Within HSE06, CuReO4 (copper(I) perrhenate) (Fd-3m, cubic) is found to have a computed smallest direct gap of 2.886 eV.
LaYSc2O6 (P-6m2) (+1% uniaxial strain along [1-100]) was studied in GGA-PBE, where its energy relative to the unstrained cell equals 0.621 meV/atom and its uniaxial stress, positive in tension equals 1.460 GPa.